DFT results

Within SCAN, Al6NP3Sb2 [P3m1] (at 4.5 GPa) is found to have a D(E) averaged from about 0.4 eV below to about 0.4 eV above E_F of 0.093 states/eV per atom. Within r2SCAN, monoclinic HfZr5C3N3 [Cm] is found to have a D(E) averaged from about 0.4 eV below to about 0.4 eV above E_F of 0.228 states/eV per atom. Within LDA, GeInSb3Te7 [P3m1] is found to have a D(E) averaged from about 0.4 eV below to about 0.4 eV above E_F of 0.214 states/eV per atom. As measured, Mn3GaN (cubic, Pm-3m) has an ordered moment of 2.34 μB (for Mn, 4.2 K). Within LDA, Mn3GaN [Pm-3m] (spins ferromagnetic) is found to have a D(E) averaged from about 0.4 eV below to about 0.4 eV above E_F of 0.863 states/eV per atom, a spin polarisation in the vicinity of the Fermi level of -14.13 % and a largest single-site spin moment (m_max) of 0.878 μ_B.